Simulation summary

Q: What does transition-state theory on RPBE with r²SCAN+rVV10's prefactor give for a single Ru adatom on the Ta(110) surface alloy with 25 at.% Pb in the outermost layer (remark: not checked against measurements; probably depends on the cell's size; the added element's arrangement is assumed)?
A: The rate constant k_hop(25 °C) per path, easiest direction is 3.8e-13 s⁻¹, the rate constant k_hop(100 °C) per path, easiest direction is 3.7e-08 s⁻¹, the rate constant k_hop(250 °C) per path, easiest direction is 0.018 s⁻¹ and the rate constant k_hop(400 °C) per path, easiest direction is 26 s⁻¹.

Task: estimate the transition-state theory on RPBE with r²SCAN+rVV10's prefactor result for a single F adatom on Pt(100) (remark: the same calculation in r2SCAN+rVV10 missed its lab check on barriers).
Answer: rate constant k_hop(25 °C) per path, easiest direction 2.4e+11 s⁻¹